Computed values

* Sc₂ZrNiCu₂Al₂Ga [Amm2, No. 38]: PBEsol cell volume per atom 15.8 Å3/atom
* SrAl₂S₄ [I422, No. 97]: r2SCAN cell volume per atom 23.6 Å3/atom
* ZrNbNiSi₂ [C2/m, No. 12]: r2SCAN cell volume per atom 15.0 Å3/atom
* RuCo₄Cu₃ [Pmmm, No. 47]: PBEsol cell volume per atom 11.2 Å3/atom